ordered OsGe0.25Si0.75 [P4/mmm, no. 123] by GGA-PBEsol => K_0 300 GPa
Al2TbC2 [P-3m1, no. 164] by r²SCAN => absolute reflectance anisotropy between polarizations at 555 nm 40 points
Ta3H2 [Cccm] by r2SCAN+rVV10 => heat of formation -0.22 eV per atom
SnPbPoTe [R3m, no. 160] by r2SCAN+rVV10 => K_0 36 GPa
TaTiO4 [I41md, no. 109], double counting: following, bands: r2scan, kelvin: 600, wavelength: 633 by r2SCAN+DMFT at 600 K with no U on the anions, paramagnetic, at long wavelengths => zero-frequency electronic refractive index n(0) within DMFT 2.40
AgBaCuSiTe4 [P31], temperature: 300 by Boltzmann equation in PET-MAD, on a structure that the potential relaxed and DFT didn't => orientationally averaged κ_ph at T = 300 K from the BTE with MLIP force constants 0.59 W m⁻¹ K⁻¹, κ_L along the highest-κ_L direction (BTE, MLIP, 300 K) 0.59 W m⁻¹ K⁻¹, lowest principal lattice thermal conductivity (LTC) at 300 K from a phonon BTE calculation with a machine learning potential (MLP) 0.58 W m⁻¹ K⁻¹, anisotropy factor κ_lat(max)/κ_lat(min) at T = 300 K from the BTE with MLIP force constants 1.00, direction-averaged LTC in the isotopically pure limit at 300 K (MLP-based phonon BTE) 0.61 W m⁻¹ K⁻¹, mean frequency-normalised phonon linewidth at 300 K from MLIP-based Boltzmann transport 4.35 %
SnKSb [P63mc, no. 186] by HSE => calculated minimum direct band gap 0.78 eV, calculated density 4.16 g/cm3, energy relative to the most stable decomposition products 27 meV/atom
Ba(IO3)2 [Cc] by DD-r2SCANH with spin-orbit coupling => calculated bandgap energy 6.41 eV
Ni4SiB [Pm], (11-3) surface, no spin by r²SCAN => surface energy 2.10 J/m2
Zr2O3S [Pcca, no. 54] by r²SCAN => total magnetic moment per atom 0.00 Bohr magnetons per atom
Ga9ON7 [P3m1, no. 156] by r²SCAN => total magnetic moment per atom 0.00 Bohr magnetons per atom
ZnP2N4 [R-3, no. 148] by HSE => calculated bandgap energy 5.92 eV
ordered CsRb1.5K0.5TaO4 [R3, no. 146] by PBE0 => calculated minimum direct band gap 5.66 eV
MgBiO3 [R3, no. 146] by r²SCAN => calculated density 7.41 g/cm3, energy relative to the most stable decomposition products 76 meV/atom, cohesive energy (E_coh) 4.28 eV per atom
Ti3Mg3O2N4 [P-3m1, no. 164] by r²SCAN => total magnetic moment per atom 0.00 Bohr magnetons per atom
HfMgN2 [P3m1, no. 156] by r²SCAN => volume per atom 12.4 Å³ per atom
Ag2ZnSnTeS3 [Cm] by r2SCAN+rVV10 => calculated density 5.30 g/cm3, energy relative to the most stable decomposition products 78 meV/atom, cohesive energy (E_coh) 3.27 eV per atom
(11-21) BiPb2In surface [P-6m2, no. 187] by r2SCAN+rVV10 => work function Φ 3.90 eV
chalcopyrite BeSiAs2 [I-42d, no. 122], carriers: holes by PBEsol, with HSE06's band energies => μ_p along the axis of maximum hole mobility, from full matrix elements 650 cm²/Vs, μ_h ⊥ c (tetragonal, trigonal or hexagonal) 650 cm²/Vs, mobility of holes in the c direction for tetragonal, trigonal or hexagonal symmetry 630 cm²/Vs, hole mobility weighted by the density-of-states effective mass to the power 3/2 300 cm²/Vs, hole transport lifetime τ_tr 150 fs, abs(S) at n_h = 10¹⁸ cm⁻³ (same model) 380 μV/K
InGe2S [P-3m1], (0001) surface by r2SCAN+rVV10 => surface energy 0.14 J/m2
NaBi3S4 [C2/m] by r2SCAN+rVV10 => total magnetic moment per atom 0.00 Bohr magnetons per atom
ZnNi3N [P63/mmc, no. 194] by r²SCAN => heat of formation -0.09 eV per atom
Te4S [P3221] by r2SCAN+rVV10 => volume per atom 32.0 Å³ per atom
BAsO3 [Pa-3] by r²SCAN => calculated bandgap energy 4.94 eV
InBiCsCl6 [F-43m, no. 216] by G0W0@r2SCAN => G0W0 band narrowing at the Fermi level (r2SCAN starting point) -6 %, occupied bandwidth from G₀W₀ on top of r²SCAN 0.88 eV, G0W0 quasiparticle weight at the Fermi level (r2SCAN starting point) 0.64
dialuminium titanium pentaoxide [Pnma, no. 62] by r2SCAN, of the electrons alone, at long wavelengths => Δn 0.299, n 1.953; vs lab value: Al2TiO5 (Cmcm): refractive index = 2.06 (at 589 nm, greatest principal value)
AuZnCuSiTe4 [I-4, no. 82], temperature: 300, bands: hse06, carriers: electrons, doping: 19 by AMSET without the carriers' screening of phonons (r2SCAN's bands fitted to HSE06's, with spin-orbit coupling) => n-type carrier mobility at 300 K computed with AMSET 274 cm²/Vs, μ_e (AMSET, 300 K, second-best axis) 296 cm²/Vs, relative contribution of polar optical phonons to electron scattering in the pure crystal at 300 K 86 %, inverse electron lifetime due to polar phonons in the impurity-free crystal at 300 K 17.9 per ps, μ_e (n = 10¹⁹ cm⁻³, 300 K, AMSET) 170 cm²/Vs, electrical conductivity σ calculated with AMSET for 10¹⁹ cm⁻³ electron doping at 300 K 273 S/cm
LaSb2Te5 [P4/nmm] by optB86b-vdW => total magnetic moment per atom 0.00 Bohr magnetons per atom
(2 1 1) HgAs2 surface [I4122, no. 98] by r²SCAN => surface energy 0.32 J/m2
PbCaSe2 [I41/amd, no. 141] by HSE => assured p-type complexity factor at the HSE06 level 14.1, assured hole DOS mass m_dh calculated with the HSE06 hybrid functional 1.29 m₀, electron complexity factor (HSE06) 12.0, effective mass m* of electrons along the axis of smallest mass from the HSE06 hybrid functional 0.15 m₀, largest principal electron effective mass (HSE06) 16.51 m₀, min[E_CB2(k) − E_CB1(k)] for k near the CBM (HSE06) 0.00 eV
Si5As6H2 [I-43m, no. 217] by r²SCAN (remark: without LO-TO splitting) => maximum zone-center phonon frequency (no LO-TO splitting) 2180 cm^-1
MoAs2Te2 [P3m1, no. 156] by r2SCAN+rVV10 => calculated density 6.43 g/cm3, energy relative to the most stable decomposition products 13 meV/atom, cohesive energy (E_coh) 3.58 eV per atom